First-principles data

According to DFT (LDA), TiVO4 (space group P21/c) has a density of states within about 0.4 eV of the Fermi energy of 0.444 states/eV per atom, a spin polarization near E_F of 77.75 % and a maximum site-projected spin moment of 0.879 μ_B.